rhombohedral ordered ZnSe0.25S0.75 [R3m] by HSE06 → net magnetization 0.00 μB per atom
orthorhombic AuGd [Cmcm] by r2SCAN → density 12.02 g cm⁻³, energy relative to competing phases -80 meV per atom, cohesive energy Ec 4.61 eV atom⁻¹, DOS at EF 0.62 per eV per atom